Calculated properties

At the HSE06-D3(BJ) level, the band of the wag of NH2 bonded to Hf and Si (the higher in wavenumber of 2 such; one mode per cell) at the reacting site after the step N-H* + HfCl4 → N-HfCl3* + HCl on (101)-oriented alpha-cristobalite SiO2 with 4.9 surface NH2 sites per nm² (slab model with a cell area of 1.6 nm²) (remark: not checked against measurements; one of several forms of this termination; the product may have lower forms) shows an I_IR per cell (E ⊥ surface) of 41 km/mol. According to PBEsol, the band of the Si-H stretch of SiH bonded to three Si (2 modes per cell) at the reacting site before the step PH3(g) → PH2* + H* (at two bonded surface atoms (bare Si and bare Si)) on otherwise H-terminated Si(110) (slab model with a cell area of 1.3 nm²) (remark: not checked against measurements; rough, from few k-points) has an IR intensity per cell summed over both in-plane directions of 160 km/mol.